DFT results

Calculations on Mn3B7O13F in R3c with r2SCAN+U yield a phonon contribution to the Helmholtz free energy (T = 50 K) of 114 meV per atom, a phonon contribution to the Helmholtz free energy (T = 100 K) of 113 meV per atom, a phonon contribution to the Helmholtz free energy (T = 200 K) of 109 meV per atom, a phonon contribution to the Helmholtz free energy (T = 298 K) of 100 meV per atom, a phonon contribution to the Helmholtz free energy (T = 600 K) of 44 meV per atom and a phonon contribution to the Helmholtz free energy (T = 1000 K) of -77 meV per atom.

With DFT (r2SCAN), we obtain for SrGaNbO5 in C2/c (remark: has imaginary modes) an electronic dielectric constant of 4.17, a refractive index of 2.04, a birefringence δ of 0.092, a reflectance in the transparent region below the gap of 0.117, an electronic contribution to the polarizability of 13.4 Å³ per formula unit and a largest ωLO among the polar modes of 801 cm^-1.

Calculations on SrRu2P2 in I4/mmm, #139 with DFT (r2SCAN) yield a room-temperature resistivity of 23.0 micro-ohm cm.

With r2SCAN and HSE06, we obtain for Ba2AlRuO6 in Fm-3m, #225 a largest ωLO among the polar modes of 675 cm^-1.

Calculations on Sr3PN in Pm-3m with HSE06 + SOC yield an intrinsic charge-carrier density (ni, 600 K) of 1.7e+14 cm^-3 and an intrinsic charge-carrier density (ni, 900 K) of 2.3e+16 cm^-3.

With r2SCAN + SOC, we obtain for ordered In0.5Al0.5Sb in I-42d, #122 (remark: The undoped crystal's own electrons and holes change the coefficient by 10 μV/K or more up to 10¹⁸ per cm³ at 900 K, and the second set's often at heavier doping and lower temperature too. Those values hang on the gap, and on giving electrons and holes the same relaxation time. r2SCAN usually makes a gap too narrow. HSE06 gives these bands a gap of 1.15 eV) an undoped conductivity σ divided by scattering time τ at 600 K of 0.00063 ×10¹⁸ per Ω m s and an undoped conductivity σ divided by scattering time τ at 900 K of 0.027 ×10¹⁸ per Ω m s.

With r2SCAN+rVV10, we obtain for r-BS a specific heat (300 K) of 0.741 J g⁻¹ K⁻¹.

Calculations on Ag6TaNbS8 in P-4m2 with r2SCAN+rVV10 and r2SCAN yield an elastic stiffness constant C11 of 40.3 GPa, an elastic stiffness constant C12 of 28.1 GPa, an elastic stiffness constant C13 of 10.7 GPa, an elastic stiffness constant C33 of 58.1 GPa, an elastic stiffness constant C44 of 6.1 GPa and an elastic stiffness constant C66 of 23.6 GPa.

With DFT (r2SCAN), we obtain for Mg2Si5N8 in Cc, #9 (at 300 K) a median MFP of heat-carrying phonons of 170 nm, a thermal-conductivity-weighted median phonon group velocity of 5.6 km/s and a median τ of heat-carrying phonons of 20 ps.

With DFT (r2SCAN), we obtain for AgCuPO4 in I-4, #82 (at 300 K) a median velocity of phonons carrying heat along the best-conducting direction of 1.6 km/s and a median τ of heat-carrying phonons along the κ_max direction of 4.2 ps.

Calculations on Rb2Si4O9 in P6_3/m, #176 with DFT (r2SCAN) yield a one-dimensional rms displacement of Rb atoms at 0 K of 0.046 Å, a one-dimensional rms displacement of Si atoms at 0 K of 0.039 Å and a one-dimensional rms displacement of O atoms at 0 K of 0.055 Å.

With hybrid DFT (HSE06), we obtain for Ca10V3O12(PO4)3F2 in P-6, #174 an electronic dielectric constant of 2.95, a refractive index of 1.72, a birefringence δ of 0.008, a reflectance in the transparent region below the gap of 0.070 and an electronic contribution to the polarizability of 51.3 Å³ per formula unit.

With DFT (r2SCAN), we obtain for CaVOS2 in C2/m, #12 an rms displacement of O along the a axis at 298 K of 0.073 Å, a root-mean-square displacement of oxygen atoms along b at 298 K of 0.091 Å, an rms displacement of O along c at 298 K of 0.090 Å, an rms displacement of S along the a axis at 298 K of 0.092 Å, a root-mean-square displacement of sulfur atoms along b at 298 K of 0.079 Å and an rms displacement of S along c at 298 K of 0.089 Å.

With DFT (r2SCAN), we obtain for Sr2LaRuO6 in P21/c a phonon cutoff frequency of 714 cm^-1, an average phonon wavenumber of 286 cm^-1, a Debye temperature from the mean phonon frequency of 549 K, a widest phononic band gap of 117 cm^-1, a zero-point energy of 53.2 meV per atom and a cv at 298 K of 0.405 J g⁻¹ K⁻¹.

With DFT (r2SCAN), we obtain for KClO3 phase II in R3m, #160 a phonon contribution to the Helmholtz free energy (T = 50 K) of 67 meV per atom, a phonon contribution to the Helmholtz free energy (T = 100 K) of 63 meV per atom, a phonon contribution to the Helmholtz free energy (T = 200 K) of 47 meV per atom, a phonon contribution to the Helmholtz free energy (T = 298 K) of 23 meV per atom, a phonon contribution to the Helmholtz free energy (T = 600 K) of -87 meV per atom and a phonon contribution to the Helmholtz free energy (T = 1000 K) of -286 meV per atom.

With r2SCAN+rVV10, we obtain for YAuTe2 in R3m (at 300 K) a κL ∥ a (within one 100 nm grain) of 0.82 W/(m·K), an intragrain lattice thermal conductivity along b for a grain size of 100 nm of 0.82 W/(m·K) and a κL ∥ c (within one 100 nm grain) of 0.23 W/(m·K).